First-principles data

rev-vdW-DF2 run on adsorbed cyclo[C(CH(CH3)2)CHCH2C(CH3)CHCH] on the Ru(10-11) surface finished: nearest surface Ru distance from adsorbate C = 2.16 Å, longest carbon-carbon bond length in the adsorbate = 1.54 Å